Relaxed structures from a DFT study of the reaction Hf-O + HBr → Hf-Br + H-O of one molecule with one Hf-O bond in amorphous Hf2Si2O5N2

They can include metastable forms, forms that only their symmetry keeps from distorting, and reference structures, such as a clean host or a free molecule. Many lattices were held, and may come from another functional. Learned potentials proposed many of the starting structures, and made any amorphous part.

A cell of the film after the reaction (1 Br, 1 H, 20 Hf, 20 N, 50 O and 20 Si atoms), relaxed in r2SCAN+rVV10:
112
Lattice="11.173 -0.1768 -0.0694 -0.1798 10.9036 -0.0753 -0.0705 -0.0753 11.4822" pbc="T T T"
Si 7.181 10.177 -0.073
O 7.699 0.857 0.12
O 9.727 6.18 0.4
O 3.408 8.684 0.357
O 4.898 4.973 0.529
N 5.811 7.507 0.621
Hf 9.852 8.284 0.667
O 4.303 0.26 1.037
O 0.732 4.677 1.007
O 10.468 10.162 0.957
N 6.73 3.335 1.141
Hf 3.857 6.691 1.145
Si 7.548 1.881 1.405
O 1.478 1.438 1.567
O 6.954 9.83 1.57
Si 6.759 8.188 1.818
O 9.1 2.106 1.871
Si 0.54 0.179 2.031
H 8.005 4.503 2.034
O 0.103 7.57 2.019
O 8.33 7.73 2.079
O 3.192 4.913 2.209
Hf 10.561 5.437 2.239
Hf 1.869 3.437 2.327
O 3.65 2.402 2.541
Hf 5.024 3.931 2.498
O 8.581 5.157 2.515
Hf 3.291 0.428 2.746
O 6.747 1.282 2.7
N 1.4 10.062 2.802
O 5.867 5.686 2.913
N 3.244 7.535 2.955
Si 9.993 2.111 3.21
N 10.946 3.52 3.215
O 10.941 0.713 3.258
N 6.215 8.217 3.458
Hf 1.369 8.072 3.578
N 4.38 10.006 3.695
Hf 6.413 10.587 3.743
Si 4.51 8.244 3.789
Hf 7.396 6.392 3.866
O 2.142 3.697 4.348
O 9.121 1.62 4.466
O 5.238 3.717 4.477
N 0.066 6.39 4.5
O 10.745 8.778 4.564
N 2.653 0.895 4.86
O 7.924 10.246 4.937
Hf 0.584 10.758 4.937
Br 8.476 4.062 5.125
O 8.762 7.083 5.267
O 1.955 9.26 5.348
Si 2.245 2.433 5.39
Hf 0.088 4.389 5.377
Si 10.34 7.438 5.41
O 4.282 7.955 5.396
O 5.691 0.799 5.542
Si 8.935 0.559 5.698
Hf 3.767 10.182 5.69
Si 5.579 4.51 5.813
N 6.568 5.944 5.816
O 0.677 2.439 5.86
N 10.418 0.07 6.352
O 4.249 5.376 6.436
O 3.143 2.952 6.638
O 7.989 1.397 6.727
O 1.678 5.175 6.681
Si 6.362 1.607 6.835
O 5.428 9.41 6.855
N 5.896 3.302 7.02
Hf 5.483 7.337 7.014
Si 3.077 4.484 7.118
N 10.266 4.751 7.127
Hf 8.414 5.92 7.141
N 10.327 7.471 7.182
O 3.51 0.026 7.617
O 7.524 7.796 7.941
Si 10.722 0.334 7.995
Hf 0.578 6.212 8.055
O 6.013 0.92 8.268
O 7.958 4.053 8.395
O 1.102 0.141 8.474
O 10.56 1.823 8.547
Si 6.314 4.083 8.502
O 6.105 5.733 8.472
O 1.937 7.59 8.567
Hf 4.96 10.125 8.64
O 3.273 4.516 8.706
O 9.556 10.269 8.75
Si 2.607 0.441 8.929
Hf 9.985 3.599 8.853
O 4.902 7.95 8.909
Hf 9.338 8.366 8.855
O 3.094 1.921 9.346
O 9.014 6.234 9.372
N 0.437 4.937 9.657
Si 3.641 3.372 9.819
N 5.424 3.499 9.902
N 3.036 10.187 9.939
Hf 6.397 7.454 10.185
Hf 1.831 8.228 10.365
O 10.925 8.152 10.364
N 5.644 9.812 10.608
O 9.198 3.793 10.72
Si 8.823 5.336 10.741
N 8.091 8.757 10.795
O 7.169 5.423 10.934
O 2.6 3.727 11.046
Si 1.445 4.968 11.018
Si 6.092 4.18 11.343
N 2.229 6.439 11.269
Si 4.06 9.975 11.316

A cell of the film with the gas or its products, at a minimum along the reaction's path (1 Br, 1 H, 20 Hf, 20 N, 50 O and 20 Si atoms), relaxed in r2SCAN+rVV10:
112
Lattice="10.8604 -0.0117 -0.0561 -0.0153 11.3344 -0.1012 -0.0542 -0.1021 10.9051" pbc="T T T"
Hf 5.527 2.896 0.108
O 7.591 9.83 0.124
Si 6.017 10.586 0.096
O 3.392 3.301 0.195
N 9.339 4.819 0.162
O 7.487 6.938 0.435
Hf 9.597 11.067 0.479
O 0.973 5.922 0.614
O 0.795 0.119 0.66
Hf 10.415 3.234 0.821
Si 0.001 7.232 0.91
Hf 5.549 6.022 1.046
Si 8.53 5.838 1.183
O 1.157 8.31 1.399
O 9.737 1.428 1.527
O 7.05 2.628 1.528
O 4.307 1.308 1.813
O 1.287 2.654 1.764
O 3.59 6.527 1.825
N 5.735 10.408 1.755
N 5.026 4.163 2
N 9.636 6.919 2.002
Hf 3.217 2.972 2.223
O 7.433 5.15 2.207
Hf 7.319 9.274 2.235
O 9.277 10.035 2.184
O 3.193 10.194 2.549
Si 4.453 11.216 2.497
Si 6.553 3.738 2.573
O 10.117 3.663 2.804
O 6.304 7.511 2.794
Hf 1.794 8.941 3.183
Hf 0.456 1.583 3.309
Si 3.19 5.983 3.344
O 2.655 4.494 3.397
O 0.776 10.841 3.59
Si 9.845 7.23 3.683
O 2.524 1.526 3.808
O 2.017 7.002 3.842
O 7.31 10.345 3.9
O 8.377 8.001 4.072
O 4.78 0.318 4.214
O 6.508 3.559 4.184
Si 10.207 4.217 4.323
Si 6.914 7.259 4.301
N -0.027 8.508 4.289
Hf 9.464 10.255 4.328
O 4.432 6.267 4.39
H 1.375 11 4.384
N 9.735 0.987 4.462
N 10.276 5.862 4.557
O 0.682 3.266 4.848
O 7.349 5.851 4.878
O 3.572 8.715 4.973
Si 3.521 1.067 5.168
N 8.947 3.573 5.261
Si 7.406 4.309 5.341
O 6.02 8.046 5.406
Si 8.832 1.877 5.54
O 2.609 11.048 5.523
O 7.259 1.469 5.609
Si 4.487 7.426 5.552
Hf 6.378 11.063 5.724
O 3.203 2.651 5.81
Hf 0.871 6.878 5.824
O 8.29 10.262 6.048
Si 1.807 3.537 6.076
N 2.069 5.212 6.218
Si 2.955 9.573 6.295
O 4.744 1.038 6.452
N 1.704 8.511 6.78
Br 0.213 10.814 6.753
N 6.889 4.108 6.921
O 9.372 1.599 7.138
N 4.133 6.889 7.101
N 4.243 9.827 7.335
Hf 5.296 2.816 7.375
N 1.19 2.912 7.543
Si 3.096 5.636 7.533
O -0.015 6.638 7.701
O 3.963 4.249 7.834
Hf 8.806 10.67 7.924
N 6.783 0.085 7.968
Si 10.558 2.377 8.036
O 9.116 8.75 8.217
Si 7.861 4.066 8.339
O 9.559 3.68 8.405
O 6.523 8.051 8.526
Hf 0.456 8.491 8.511
Hf 4.629 8.232 8.749
O 8.268 5.625 8.752
Hf 4.396 -0.018 8.869
O 4.291 2.127 8.992
N 6.955 2.785 9.081
N 2.248 5.553 9.1
O 2.391 0.183 9.323
Si 7.125 1.103 9.305
Hf 2.534 3.431 9.287
O 0.042 1.428 9.39
Hf 10.646 5.372 9.435
Hf 8.096 7.475 9.44
O 10.659 10.26 9.487
O 2.202 8.34 9.571
O 8.585 0.521 9.827
Si 0.944 0.147 9.967
N 4.784 9.807 10.037
O 0.713 3.658 10.199
N 10.226 7.384 10.185
O 4.522 6.974 10.448
N 5.98 0.739 10.485
O 5.826 4.688 10.488
Hf 2.561 6.845 10.777

A cell of the film after the reaction (1 Br, 1 H, 20 Hf, 20 N, 50 O and 20 Si atoms), relaxed in r2SCAN+rVV10:
112
Lattice="10.8604 -0.0117 -0.0561 -0.0153 11.3344 -0.1012 -0.0542 -0.1021 10.9051" pbc="T T T"
Hf 2.636 6.91 -0.021
Hf 5.582 2.838 0.142
O 7.523 9.732 0.071
Si 6.003 10.565 0.083
O 3.419 3.29 0.243
N 9.357 4.794 0.219
O 0.467 11.127 0.221
O 7.501 6.942 0.518
Hf 9.351 11.13 0.481
O 0.982 5.887 0.702
Hf 10.474 3.245 0.913
Si 0.042 7.225 0.999
Hf 5.562 5.975 1.109
Si 8.546 5.819 1.235
O 9.517 1.552 1.253
O 1.233 8.271 1.49
O 7.004 2.565 1.634
N 5.755 10.421 1.744
O 4.328 1.296 1.8
O 1.299 2.322 1.812
O 3.602 6.492 1.895
H 0.848 10.956 1.936
N 5.016 4.143 2.067
N 9.661 6.885 2.059
O 9.138 9.96 2.109
Hf 3.228 2.942 2.24
Hf 7.245 9.173 2.204
O 7.454 5.104 2.258
Si 4.504 11.234 2.53
Si 6.535 3.713 2.646
O 3.253 10.206 2.626
O 10.313 3.671 2.888
O 6.235 7.447 2.853
O 0.703 10.914 2.919
Hf 1.822 8.992 3.296
O 2.576 4.473 3.379
Si 3.146 5.959 3.4
Hf 0.588 1.614 3.569
Si 9.846 7.272 3.718
O 2.643 1.575 3.913
O 1.986 7.001 3.883
O 7.249 10.277 3.864
O 8.347 7.988 4.065
O 4.885 0.385 4.219
N 9.561 1.061 4.191
N 10.815 8.583 4.199
Hf 9.403 10.308 4.169
O 6.466 3.587 4.263
Si 10.25 4.27 4.392
Si 6.89 7.264 4.35
O 4.369 6.218 4.481
N 10.285 5.918 4.627
O 7.348 5.875 4.939
O 0.697 3.291 5.004
O 3.504 8.668 5.066
Si 3.629 1.076 5.228
N 8.938 3.614 5.231
Si 8.82 1.907 5.419
Si 7.402 4.337 5.387
O 5.972 8.034 5.449
O 2.827 11.024 5.521
O 7.267 1.486 5.57
Si 4.445 7.4 5.62
Hf 6.434 11.071 5.697
O 3.286 2.679 5.921
Hf 0.877 6.896 5.885
O 8.351 10.194 5.933
Br 0.359 11.16 6.063
Si 1.877 3.568 6.17
N 2.096 5.246 6.28
Si 2.904 9.6 6.364
O 4.826 1.042 6.51
N 1.564 8.623 6.826
O 9.416 1.645 7.023
N 6.903 4.144 6.972
N 4.078 6.927 7.187
Hf 5.308 2.858 7.4
N 4.127 9.82 7.476
N 1.231 2.946 7.61
Si 3.084 5.649 7.633
O -0.002 6.574 7.745
Hf 9.016 10.687 7.71
N 6.922 0.013 7.866
O 3.97 4.275 7.922
Si 10.55 2.435 7.973
O 9.162 8.788 8.272
O 9.58 3.736 8.369
Si 7.879 4.09 8.387
O 6.486 8.027 8.606
Hf 0.522 8.378 8.623
O 0.16 10.372 8.74
Hf 4.583 8.244 8.846
Hf 4.354 0.011 8.92
O 8.262 5.649 8.85
O 4.382 2.158 9.042
N 7.04 2.733 9.083
Si 7.198 1.023 9.206
N 2.232 5.539 9.187
O -0.049 1.469 9.31
Hf 2.555 3.385 9.343
O 2.42 0.508 9.468
Hf 10.655 5.343 9.516
Hf 8.094 7.544 9.495
O 2.278 8.305 9.648
Si 0.883 0.188 9.74
O 8.65 0.343 9.673
N 4.69 9.845 10.103
O 0.743 3.622 10.273
N 10.264 7.388 10.272
N 6.086 0.695 10.441
O 4.542 6.937 10.528
O 5.888 4.631 10.556

A cell of the film after the reaction (1 Br, 1 H, 20 Hf, 20 N, 50 O and 20 Si atoms), relaxed in r2SCAN+rVV10:
112
Lattice="10.8604 -0.0117 -0.0561 -0.0153 11.3344 -0.1012 -0.0542 -0.1021 10.9051" pbc="T T T"
Hf 2.632 7.044 -0.051
Hf 5.578 3.028 0.062
N 9.402 4.848 0.182
O 7.397 9.885 0.218
Si 5.875 10.651 0.151
O 3.462 3.409 0.26
O 7.547 7.008 0.5
Hf 9.34 11.041 0.557
O 1.068 5.875 0.72
Hf 10.572 3.284 0.894
Si 0.099 7.17 0.979
Hf 5.563 6.109 1.085
Si 8.595 5.869 1.201
O 10.277 1.326 1.339
O 7.175 2.898 1.336
O 1.24 8.281 1.428
O 1.435 2.678 1.833
N 5.428 10.336 1.77
O 3.61 6.607 1.881
H 9.391 8.491 1.914
O 4.418 1.425 1.963
N 5.107 4.271 2.03
O 9.126 9.469 2.038
N 9.72 6.925 2.07
Hf 3.313 3.09 2.309
O 7.516 5.254 2.275
Hf 6.997 9.289 2.348
Si 6.65 3.836 2.531
Br 7.868 0.683 2.571
Si 4.365 -0.021 2.713
O 2.994 10.437 2.664
O 10.155 3.697 2.833
O 6.18 7.463 2.886
O 0.407 10.723 2.988
Hf 1.665 9.105 3.224
Hf 0.633 1.37 3.289
O 2.682 4.601 3.448
Si 3.14 6.115 3.398
Si 9.815 7.197 3.791
O 2.616 1.593 3.892
O 1.957 7.122 3.883
O 6.659 3.437 4.103
O 8.317 7.849 4.114
O 7.048 10.023 4.157
Hf 9.462 10.277 4.153
O 4.751 0.305 4.341
N 10.736 8.544 4.301
Si 10.308 4.204 4.366
Si 6.842 7.188 4.389
O 4.333 6.382 4.493
N 10.088 0.905 4.65
N 10.309 5.858 4.651
O 0.778 3.329 4.912
O 7.253 5.748 4.916
O 3.495 8.87 5.073
Si 3.515 1.126 5.28
N 9.044 3.512 5.288
Si 7.473 4.203 5.319
O 7.489 1.328 5.541
O 5.983 7.978 5.531
Si 9.041 1.816 5.569
Si 4.392 7.558 5.63
O 2.489 11.262 5.737
Hf 6.386 11.091 5.817
O 3.294 2.763 5.911
Hf 0.852 6.998 5.894
O 8.621 10.253 6.005
Si 1.843 3.622 6.144
N 2.031 5.305 6.305
Si 2.811 9.752 6.377
O 4.823 1.121 6.517
N 1.485 8.769 6.793
N 6.934 4.015 6.897
O 9.575 1.509 7.169
N 3.965 7.067 7.18
Hf 5.217 2.947 7.38
N 4.129 9.942 7.422
N 1.26 2.955 7.614
Si 3.031 5.751 7.623
O -0.036 6.765 7.765
Hf 8.933 10.792 7.824
O 3.969 4.411 7.914
N 6.911 0.075 7.959
Si 10.613 2.458 8.081
O 0.219 10.684 8.135
Si 7.876 4.071 8.341
O 9.576 3.733 8.358
O 6.522 8.103 8.599
Hf 0.463 8.594 8.631
O 9.172 8.975 8.566
O 8.226 5.65 8.749
Hf 4.608 8.347 8.798
Hf 4.267 0.098 8.942
O 4.302 2.245 9.02
N 6.986 2.794 9.112
N 2.207 5.639 9.181
Si 7.128 1.091 9.324
Hf 2.571 3.515 9.368
Si 0.799 0.149 9.55
O 2.358 0.465 9.533
O -0.048 1.549 9.482
Hf 10.685 5.418 9.464
Hf 8.095 7.496 9.487
O 2.242 8.413 9.59
O 8.586 0.485 9.881
N 4.646 9.917 10.071
O 0.757 3.705 10.221
N 10.282 7.362 10.276
N 5.942 0.792 10.494
O 5.844 4.821 10.467
O 4.526 7.082 10.508
O 0.166 10.494 10.602
